First-principles data

Formula & Space group & Theory & Phosphorus K-edge XANES linear dichroic signal [Mb] & Energy of the first P K-edge peak below the conduction band minimum (BSE) [eV] \\
\hline
Mg2Sn2AsP3 & C2, no. 5 & BSE on r2SCAN & 0.11 & 0.6 \\